{"compound": "one extra Sn atom in amorphous SiC:H containing 42% H", "system": "charge +1, Fermi level at the gap centre, ⟨lowest-energy site⟩ averaged over the simulation cells", "method": "r²SCAN+rVV10 on r²SCAN geometries", "remark": "not checked against measurements; the glass is a bond-switching model", "solution energy with respect to elemental bulk Sn [eV]": 2.93, "E_sol (ref. free Sn atom) [eV]": -0.46}